According to r²SCAN, Co3Ni4Cu in P4/mmm has a theoretical band gap of 0.00 eV.

At the r²SCAN level, La3Co2C3 in Cm shows a net magnetization of 0.00 μ_B/atom.

According to r²SCAN+rVV10, zinc indium phosphide (Zn4InP5) in Cmc21, #36 has an enthalpy of formation of -0.22 eV/atom.

According to the learned potential PET-MAD, at its own relaxed structure and not DFT's, TiGe2N4 in P21/m, #11 has a volume after relaxation with a machine learning potential of 12.83 Å^3/atom, a MLFF-predicted E_form after MLFF relaxation of -0.598 eV/atom and a MLIP energy above competing phases (MLIP-relaxed structures) of 77 meV atom⁻¹.